{"compound": "α-cristobalite SiO2(101) with 4.9 single silanols per nm²", "system": "Co atom (in CoHO2; bonded to O, and to 2 O of the surface) of the adsorbed product of the step O-Co(C5H5)* + H2O2 → O-Co(OOH)* + CpH (earlier: CoCp2 binds at O-H and loses Cp as CpH), coverage 0.61 per nm²", "method": "r²SCAN ΔSCF on r²SCAN+rVV10 geometries", "remark": "not checked against measurements; the product may have lower forms; about the mean of a spin-split line; functionals disagree widely; less sure for a transition metal in a compound", "initial-state part of the Co 2p3/2 shift (relative to Co bonded to 7 C in gaseous CoCp(CO)2) [eV]": 0.27}